Simulation summary

Within r2SCAN, a (11-20) slab of HfMnGe (P-62m) is found to have a surface energy γ of 2.08 J/m².
A (011) slab of lithium sulfocyanate (LiSCN) (Pnma) was studied in r²SCAN+rVV10, where its surface energy γ equals 0.19 J/m².